Calculated properties

Q: What does HSE06 give for oxygen vacancy near the a-HfO$_2$/a-InGaZnO$_4$ interface (6.3 Å into the amorphous InGaZnO4 from interface 1, at a site bonded to 2 Ga + 1 In) (remark: one site in one model; a metastable level; includes a wider rearrangement of the stack; not converged with the cell's size; this method missed its lab check)?
A: The trap energy E$_T$ − E$_V$ for the +1/0 transition, with respect to the a-InGaZnO$_4$ valence band is 1.60 eV, the (+1/0) charge transition level below the CBM of amorphous InGaZnO$_4$ is 1.02 eV, the trap energy E$_T$ − E$_V$ for the +1/0 transition, with respect to the a-HfO$_2$ valence band is 1.37 eV and the (+1/0) charge transition level below the CBM of amorphous HfO$_2$ is 4.19 eV.

Q: What does HSE06 give for oxygen vacancy near the a-Al$_2$O$_3$/a-InGaZnO$_4$ interface (4.2 Å into the amorphous Al2O3 from interface 2, at a site bonded to 3 Al) (remark: one site in one model; one charge is only metastable; not converged with the cell's size; this method missed its lab check)?
A: The trap energy E$_T$ − E$_V$ for the +1/0 transition, with respect to the a-InGaZnO$_4$ valence band is 3.92 eV, the (+1/0) charge transition level below the CBM of amorphous InGaZnO$_4$ is -1.30 eV, the trap energy E$_T$ − E$_V$ for the +1/0 transition, with respect to the a-Al$_2$O$_3$ valence band is 3.64 eV and the (+1/0) charge transition level below the CBM of amorphous Al$_2$O$_3$ is 1.79 eV.

Q: What does TASK give for V_O with 2 added H near the a-SiO$_2$/a-InGaZnO$_4$ interface (5.6 Å into the amorphous SiO2 from interface 1) (remark: one site in one model; the passivant doesn't stay bonded at the defect; includes a wider rearrangement of the stack; an unsure charge correction; the same calculation in HSE06 missed its lab check)?
A: The trap energy E$_T$ − E$_V$ for the +4/+2 transition, with respect to the a-InGaZnO$_4$ valence band is 1.56 eV.